Relaxed structures from a DFT study of Mg on B's site next to a vacancy of B in BN (P63/mmc); at the measured lattice

They can include metastable forms, forms that only their symmetry keeps from distorting, and reference structures, such as a clean host or a free molecule. Many lattices were held, and may come from another functional. Learned potentials proposed many of the starting structures, and made any amorphous part.

A supercell with the defect (82 B, 1 Mg and 84 N atoms, charge -2), relaxed in r2SCAN:
167
Lattice="-8.764 6.5056 -6.661 -8.764 6.5056 6.661 8.764 6.5056 -6.661" pbc="T T T"
N -0.055 11.622 -11.679
B -1.299 12.382 -11.677
N -1.312 13.859 -11.644
B -3.759 9.391 -8.371
B -4.997 15.902 -8.36
B -6.267 9.388 -8.265
B -1.254 9.39 -8.333
B 1.25 9.396 -8.326
B 3.752 9.4 -8.305
N -5.012 10.112 -8.3
N -2.506 10.114 -8.334
N -0.003 10.118 -8.33
N 2.5 10.121 -8.313
B -5.013 11.556 -8.308
B -2.508 11.559 -8.327
B -0.004 11.563 -8.324
N -6.265 12.282 -8.302
N -3.76 12.279 -8.314
N -1.256 12.283 -8.324
B -6.263 13.73 -8.312
B -3.761 13.728 -8.311
B -1.26 13.732 -8.32
N -5.013 14.446 -8.298
N -2.509 14.447 -8.313
N -6.262 16.624 -8.34
B -9.925 14.317 -5.15
N -0.053 7.247 -5.054
N 2.456 7.26 -5.053
B 1.196 7.966 -5.07
N -1.314 9.42 -5.06
N 1.168 9.401 -5.1
B -0.068 10.141 -5.097
N -0.079 11.583 -5.122
B -1.303 12.324 -5.081
N -8.599 13.809 -5.09
N -1.302 13.77 -5.074
N -10.047 15.855 -5.098
B -8.818 16.643 -5.051
N -6.306 5.149 -4.997
N -3.796 5.12 -5.001
N -1.291 5.098 -5.027
N 1.221 5.084 -5.02
N 3.729 5.106 -4.994
N 6.244 5.127 -5.03
B -5.049 5.85 -5.006
B -2.543 5.825 -5.024
B -0.033 5.803 -5.037
B 2.477 5.811 -5.021
B 4.982 5.842 -4.998
B -7.579 5.864 -4.999
N -7.59 7.33 -4.98
N -5.06 7.291 -4.991
N -2.554 7.268 -5.028
N 4.973 7.312 -4.969
B -6.317 8.017 -4.986
B -3.805 7.996 -5.007
B -1.301 7.977 -5.048
B 3.703 8.004 -5.008
B -8.845 8.106 -4.974
N -3.804 9.439 -5.005
N 3.67 9.436 -4.953
N -6.308 9.458 -4.979
N -8.862 9.581 -4.975
B 2.408 10.127 -5.017
B -7.554 10.204 -4.982
B -5.049 10.169 -4.987
B -2.554 10.155 -5.033
N -7.466 11.63 -4.989
N -5.011 11.614 -4.98
N -2.545 11.6 -5.035
N -9.994 11.903 -5.047
B -3.773 12.339 -5.004
B -8.66 12.396 -5.042
B -6.235 12.358 -4.982
N -6.209 13.804 -4.984
N -3.764 13.787 -5.002
B -4.991 14.532 -4.994
B -2.528 14.51 -5.036
B -7.43 14.555 -5.032
N -7.512 15.99 -5.027
N -5.026 15.979 -5.001
B -6.281 16.717 -5.009
B 6.2 8.101 -4.932
B -10.148 10.408 -4.935
B -12.575 11.55 -2.294
N -11.264 12.291 -1.924
N -12.524 10.094 -1.798
N -10.022 10.118 -1.751
B -10.037 11.571 -1.801
B -11.258 13.701 -1.762
N -12.516 14.451 -1.814
N -7.517 5.783 -1.651
N -2.51 5.783 -1.667
N -0.005 5.783 -1.661
B -0.004 7.23 -1.669
N 1.249 7.95 -1.675
N -8.771 7.951 -1.664
N -1.256 7.953 -1.674
B -11.288 9.399 -1.732
B -8.778 9.401 -1.69
B -1.255 9.397 -1.657
B 1.256 9.4 -1.671
N -7.518 10.12 -1.666
N -2.509 10.121 -1.651
N -0.004 10.12 -1.662
B -7.521 11.566 -1.671
N -13.786 12.291 -1.69
N -8.768 12.288 -1.7
N -6.265 12.289 -1.657
B -13.795 13.71 -1.722
B -8.765 13.729 -1.688
B -6.263 13.733 -1.661
N -10.014 14.453 -1.672
N -7.512 14.457 -1.673
N -5.012 14.459 -1.653
B -2.51 2.895 -1.637
B -0.008 2.892 -1.615
N -3.762 3.617 -1.643
N -1.26 3.616 -1.637
N 1.244 3.614 -1.612
B -6.264 5.062 -1.636
B -3.759 5.064 -1.64
B -1.26 5.064 -1.647
B 1.245 5.058 -1.641
N -5.013 5.784 -1.628
B -7.519 7.231 -1.642
B -5.012 7.23 -1.62
B -2.509 7.228 -1.634
N -6.266 7.952 -1.632
N -3.761 7.952 -1.629
B -6.268 9.397 -1.636
B -3.761 9.396 -1.623
N -5.014 10.12 -1.636
B -15.014 11.574 -1.637
B -5.014 11.564 -1.642
B -2.509 11.565 -1.643
B -0.001 11.567 -1.626
N -3.762 12.289 -1.649
N -1.259 12.29 -1.639
B -3.761 13.735 -1.646
B -1.257 13.735 -1.626
N -2.51 14.459 -1.64
N -15.035 14.46 -1.546
N -2.059 6.665 1.49
B -7.596 5.803 1.589
N -7.607 7.247 1.607
B -8.817 7.985 1.594
N -11.298 9.449 1.636
N -8.8 9.433 1.637
B -2.544 10.14 1.636
B -12.544 10.186 1.644
B -10.043 10.16 1.631
N -6.387 5.042 1.676
B -7.523 10.133 1.676
B -4.998 10.127 1.742
N -2.595 3.076 1.845
N -6.289 9.406 1.776
N -3.756 9.46 1.757
B -6.348 7.929 1.911
B -3.909 3.703 2.108
B -5.253 5.729 2.275
N -5.324 7.125 2.39
Mg -3.499 7.593 2.417
N -4.114 4.959 2.768
N -7.521 5.784 5.077
B -7.516 7.229 5.087
N -8.773 7.953 5.06
